Calculated properties

Calculations on TlGaSSe (P63mc) with rev-vdW-DF2 yield a formation energy of -0.35 eV/atom.
With rev-vdW-DF2, we obtain for Hg4SnS4Te (R3m) a formation energy of -0.18 eV/atom.
With r²SCAN, we obtain for Ga6As5Sb (P3m1) a formation energy of -0.40 eV/atom.
Calculations on ordered Mg0.25Hg0.75Se0.25S0.25Te0.5 (Cm) with MACE-MPA-0 (machine-learned potential) yield a formation energy of -0.42 eV/atom.
With rev-vdW-DF2, we obtain for ordered Ca0.5Ba0.5PTe1.5Se1.5 (P1) a formation energy of -0.76 eV/atom.
With LDA, we obtain for Sr2Pd3AuBi4 (P-4m2) (remark: doubtful: it includes the strain energy of another functional's geometry) a formation energy of -0.53 eV/atom.
With vdW-DF-C09, we obtain for Pb2HgSe3 (Immm) a formation energy of -0.47 eV/atom.
With r²SCAN, we obtain for HgPbS (P3m1) (remark: doubtful: it includes the strain energy of another functional's geometry) a formation energy of -0.34 eV/atom.
Calculations on Ti3Pt5 (P2/m) with r²SCAN yield a formation energy of -0.94 eV/atom.
Calculations on RuIr3O8 (Immm) with SevenNet-l3i5 (machine-learned potential) yield a formation energy of -0.85 eV/atom.
With PBEsol, we obtain for CuAs3O8 (C2/m) a formation energy of -1.04 eV/atom.
With RPA@r2SCAN, we obtain for Ag5Ge (C2/m) (remark: doubtful: it includes the strain energy of another functional's geometry) a formation energy of 0.11 eV/atom.